Simulation summary

[r²SCAN] Zr2Si (I4/mcm): a = 6.628 Å, lattice constant c = 5.299 Å, mass per unit volume = 6.007 g/cm3, nearest-neighbor distance averaged over all atoms = 2.768 Å, shortest distance between zirconium and a neighbouring atom = 2.828 Å [experimental value: a = 6.612, c = 5.294 Å (CuAl2 type (C16), X-ray diffraction), density = 5.96 g/cm³ (C16, calculated from X-ray cell)]